Simulation summary

## ReBr3 (R-3m)
r²SCAN results
volume: 32.3 Å^3/atom

## BAsO₃ (P2₁2₁2₁)
r²SCAN results
volume: 14.0 Å^3/atom